Calculated properties

crystal, space group, case, theory, remark, result
Na3Ag2AuF6, C2/m, "biaxial ε_∥ = +0.8%, (001) plane", rev-vdW-DF2, -, energy relative to the unstrained structure 0.349 meV per atom; mean in-plane normal stress in the tension-positive convention 0.315 GPa
Sr3Sc2O5S, P4/mmm, "+2.25% (001) biaxial strain, out-of-plane dimension fixed", PET-MAD-S 1.6 (machine-learned potential), -, energy relative to the unstrained structure 13.47 meV per atom; mean in-plane normal stress in the tension-positive convention 5.626 GPa
GaAl3N3As, P3m1, -2.4% biaxial strain in the (0001) plane, HSE12s, doubtful, energy relative to the unstrained structure 15.32 meV per atom
Cu2HgGeS2Te2, C2, "+2% (010) biaxial strain, out-of-plane dimension fixed", PET-OMat-S (machine-learned potential), -, energy relative to the unstrained structure 6.702 meV per atom; mean in-plane normal stress in the tension-positive convention 2.077 GPa
In3AlAs2Sb2, Cmm2, +1% uniaxial strain along [010], BEEF-vdW, -, energy relative to the unstrained structure 0.613 meV per atom; uniaxial stress (tension positive) 0.615 GPa
antifluorite Mg2Si, -, -1% strain applied along the [111] axis, WC, -, energy relative to the unstrained structure 0.750 meV per atom; uniaxial stress (tension positive) -1.100 GPa
Hg2ZnSeTe2, Imm2, -2.4% strain applied along the [100] axis, Stillinger-Weber (force field), -, energy relative to the unstrained structure 1.536 meV per atom; uniaxial stress (tension positive) -0.660 GPa
BaSrCu3O5, Amm2, "-3% (001) biaxial strain, out-of-plane dimension fixed", r²SCAN, doubtful: two programs disagree under PBEsol, energy relative to the unstrained structure 19.84 meV per atom